Simulation summary

We ran HSE on monoclinic BeCd$_2$Te$_2$Se (Cm, monoclinic) (fixed BeZn$_2$Te$_2$Se cell) and found that its calculated bandgap is 1.75 eV.